Calculated properties

B-for-Si substitution at the (112)[1-10] symmetric tilt grain boundary in WSi2 with the C11b structure, solute coverage of one atom per 0.82 nm² by PBEsol (remark: not checked against measurements; the solute relaxes over 1 Å off that site) => min E_seg vs. substitutional solute in bulk WSi2 (E_seg < 0: segregation favored) -1.46 eV